crystal & symmetry & case & functional & remark & result & lab value \\
\hline
C3BrN & P21/m & - & DFT (LDA) & doubtful: it relaxed to a cell whose proportions differ from the given one's by over 8% & V/N 17.0 A^3/atom & - \\
BaScPdCd & R3m & - & hybrid DFT (HSE06) & - & wavenumber of the lowest-lying optical phonon at the Brillouin zone centre (negative if imaginary) 64.67 cm-1 & - \\
Hf$_{3}$Zr$_{3}$AuSn & R3 & - & DFT (r2SCAN) & - & V/N 21.2 A^3/atom & - \\
rock-salt PbSe & Fm-3m & +2.25% shear strain between [110] and [001] & evGW@r²SCAN & - & calculated direct gap E$_{g}$,dir 0.829 eV & unstrained PbSe (rocksalt, Fm-3m): smallest direct gap 0.29 eV (300 K) \\
SbGa$_{3}$N$_{3}$As & P3m1 & - & DFT-PBEsol & - & V/N 15.8 A^3/atom & - \\
ScAgSnS3 & Cmc21 & - & SevenNet-0+D3(BJ) (machine-learned potential) & doubtful & formation energy per atom -1.05 eV atom⁻¹ & - \\
TaSn & I4/mmm & in the unit cell of VSn & DFT-PBEsol & - & average distance from each atom to its closest neighbor 2.656 Å; avg. NN distance at the Ta site (13 neighbors) 2.894 Å & - \\
GaAl2NP2 & Imm2 & at 4.5 GPa & hybrid DFT (HSE06) & - & calculated energy band gap 1.34 eV & - \\
LaScNi4In2 & P-6m2 & - & PET-OMat-S (machine-learned potential) & - & G$_{Hill}$ 33.35 GPa; E$_{VRH}$ 88.96 GPa; single-crystal elastic constant C11 150.7 GPa; single-crystal elastic constant C12 85.92 GPa; single-crystal elastic constant C13 58.30 GPa; single-crystal elastic constant C33 114.4 GPa & - \\
Ga4P2AsSb & P3m1 & -1% uniaxial strain along [1-100] & SG4 & - & calculated energy band gap 0.00 eV & - \\
ordered In$_{0.25}$Ga$_{0.75}$P$_{0.5}$As$_{0.5}$ & P3m1 & P = 2 GPa & GFN1-xTB (tight binding) & - & V/N 22.9 A^3/atom & - \\
BeCdSe$_{2}$ & Cm & (010) plane strained biaxially by -2.25% & DFT-PBEsol & - & static dielectric constant 9.8 & - \\